Task: estimate the HSE06 result for RhCdTlI6 (P312, trigonal).
Answer: a 7.398 Å, unit cell dimension c 7.656 Å, crystallographic density D_x 5.404 g cm⁻³ and average nearest-neighbor distance ⟨d_NN⟩ 2.809 Å

Q: What does r2SCAN give for Rb2HfBr4I2 (C2/m)?
A: The a is 13.74 Å, the unit cell dimension b is 7.716 Å, the unit cell dimension c is 7.821 Å, the crystallographic density D_x is 4.463 g cm⁻³, the average nearest-neighbor distance ⟨d_NN⟩ is 2.896 Å and the β (conventional cell) is 124.1 degrees.